Computed values

Ag₂TeI₄ (I4/m), -0.8% isotropic strain within the (100) plane | r2SCAN meta-GGA | mean atomic volume 37 Å³/atom